Computed values

formula & space group & system & method & result \\
\hline
Sr3CaO4 & Cmmm & - & PBE0 & theoretical energy gap 5.5 eV \\
Mg4SSe2Te & Fmm2 & - & WC & theoretical energy gap 2.3 eV \\
MgHg3S4 & R3m & +4.5% isotropic strain within the (11-20) plane & DFT (PBEsol) & theoretical energy gap 0.0 eV \\
Co3Cu3Sb2 & Amm2 & - & vdW-DF2 & magnetic moment per atom 0.3 μ_B/atom \\
Cd2La3YO8 & Amm2 & - & TASK & CBM effective mass 0.71 m_0 \\
K2GeF6 & P-3m1 & +2.4% biaxial strain in the (0001) plane & HSE06@PBE & theoretical energy gap 8.3 eV \\
TiWCo5Pt & Pmm2 & - & hybrid DFT (HSE06) & volume 12 Å³ per atom \\
Mn3CoNi4 & P4/mmm & +1.5% isotropic strain within the (001) plane & TASK & magnetic moment per atom 1.9 μ_B/atom \\
Ca2WInO6 & Fm-3m & at 6 GPa & DFT (r2SCAN) & volume 13 Å³ per atom \\
Ta4Cr2C3 & P3m1 & - & DFT (PBEsol) & C44 113.3 GPa; Hill-averaged Poisson ratio 0.271; aggregate compressional wave velocity VP 5.900 km s⁻¹; aggregate shear-wave velocity VS 3.309 km s⁻¹; elastic-constant Debye temperature TD 475.0 K \\
CoCu & R-3m & - & MEAM (force field) & bulk modulus K 197 GPa \\
TiPt2Al & Fm-3m & - & hybrid DFT (HSE06) & theoretical energy gap 0.0 eV \\